Simulation summary

At the r²SCAN level, Au2Ba2Cu10La5Rb [R-3m] shows a magnetization M of 0.0 μB per atom.

According to r2SCAN+rVV10, Ag2CdS3SeSn [Cm] has a magnetization M of 0.0 μB per atom.

According to r²SCAN, Ti8CuC3N4 [P4332] has a magnetization M of 0.0 μB per atom.

According to r²SCAN, G-lanthanum disilicate has a magnetization M of 0.0 μB per atom.

According to r2SCAN+rVV10, O7STe2 [Pmn21] has a magnetization M of 0.0 μB per atom.

According to r2SCAN+rVV10, Cs2LiInBi2 [P-4m2] has a magnetization M of 0.0 μB per atom.

According to HSE06, Al3La3Lu2O12 [Ia-3d] has a magnetization M of 0.0 μB per atom.

At the r²SCAN level, Nb3Cu2Sn2 [P4/mmm] shows a magnetization M of 0.0 μB per atom.